Crystal & Theory & Work function Φ [eV] \\
\hline
(210) cubic antiperovskite Sr$_3$PbO surface & r2SCAN & 2.7 \\